Computed values

ZnC6H2O4N2·2H2O in P-1 / r2SCAN+rVV10 / hull distance: 150 meV atom⁻¹ / cohesive energy (E_coh): 4.95 eV atom⁻¹ / ρ: 2.32 g/cc